First-principles data

Task: estimate the r2SCAN+rVV10 result for mercury aluminum oxide (HgAl₂O₄) (space group Fd3̄m, cubic).
Answer: electron density-of-states effective mass 0.26 m_e, smallest principal value of the conduction-band effective mass tensor 0.27 m_e, maximum directional electron effective mass 0.27 m_e, splitting between the lowest and next conduction bands at the conduction band minimum 3.06 eV, hole DOS mass 5.42 m_e and mh* along the lightest direction 1.15 m_e

Q: What does the Bethe-Salpeter equation (on r2SCAN's bands) give for K2LiScH6 (space group Fm-3m)?
A: The lowest singlet exciton binding energy from the Bethe–Salpeter equation is 1.702 eV, the energy of the first bright exciton relative to the lowest singlet exciton is 139 meV, the splitting between the lowest singlet and the first non-dark singlet is 139 meV, the total oscillator strength per unit volume of the lowest-energy bright exciton is 3.71 per nm³, the polarization-maximized oscillator strength of the lowest bright excitonic transition is 3.7 per nm³ and the singlet–triplet exchange splitting of the lowest exciton is 263.0 meV.

Q: What does r²SCAN give for radium gallium sulfide (RaGa₂S₄) (space group Cccm, orthorhombic) (temperature: 300)?
A: The lattice contribution to the thermal conductivity at 300 K, maximized over direction (Boltzmann equation, r2SCAN functional) is 7.72 W/m-K, the κ_lat along the lowest-conductivity axis (T = 300 K, r²SCAN) is 2.24 W/m-K, the ratio of the largest to the smallest principal lattice thermal conductivity at 300 K calculated with r2SCAN is 3.4, the lattice contribution to the thermal conductivity at 300 K (directional average, single isotope per element, r2SCAN + BTE) is 4.17 W/m-K, the mean phonon Γ/ω (r2SCAN, 300 K) is 2.3 % and the coherence fraction κC/(κP + κC) at 300 K from r2SCAN BTE calculations is 3 %.

Task: estimate the r2SCAN+rVV10 result for intermetallic KTi₃Bi₅ (space group P6/mmm, hexagonal).
Answer: frequency of the highest optical mode at q = 0 neglecting LO–TO splitting 268 cm-1, lowest optical phonon frequency 50 cm-1 and ν(K) for oscillation in unison with its own images 63 cm-1

Q: What does r2SCAN+rVV10 give for GaTeBr (space group Pnnm, orthorhombic)?
A: The mean atomic volume is 31 Å3/atom.

Q: What does HSE give for Ge₂TeI₂ (space group R3̄m, rhombohedral)?
A: The calculated smallest valence-to-conduction band separation at the same k-point is 1.64 eV and the calculated band gap with SOC is 1.39 eV.

Q: What does r2SCAN+rVV10 give for potassium silver phosphide (K₂AgP) (space group Cmcm, orthorhombic)?
A: The pressure coefficient of the mean refractive index is 20.77 10⁻³ per GPa, the stress-optical constant C_max is 71.5 per TPa, the max. AOFM for longitudinal acoustic waves is 144.41 10⁻¹⁵ s³/kg and the Brillouin figure (n⁷p²/ρv)_max is 705 10⁻⁹ m² s/kg.

Q: What does r²SCAN give for cobalt aluminum vanadium oxide (CoAlV₂O₈) (space group Cm, monoclinic) (remark: without LO-TO splitting)?
A: The highest-frequency Γ mode without LO–TO splitting is 1001 cm-1.

Task: estimate the r²SCAN result for Ba2PdH4 (space group I4/mmm).
Answer: mean atomic volume 17 Å3/atom

Q: What does a learned potential, Reuss's bound at 300 K, on a structure that the potential relaxed and DFT didn't give for T′-phase Sm₂CuO₄?
A: The Reuss-averaged bulk modulus BR at 300 K (ML potential) is 150.3 GPa.

Q: What does r2SCAN+rVV10 give for CoPtCu₂Au₇O₂ (space group P3m1, trigonal)?
A: The heat of formation is -0.3 eV atom⁻¹.

Task: estimate the r²SCAN result for BeGeN₂ (space group Pmc2₁, orthorhombic).
Answer: maximum eigenvalue of the hole effective-mass tensor 1.90 m_e, vertical energy spacing from the valence band edge to the next band below 0.08 eV, closest approach in energy of the next band to the lowest conduction band in the vicinity of the CBM 0.43 eV and closest approach in energy of the top valence band to the next lower band around the VBM 0.00 eV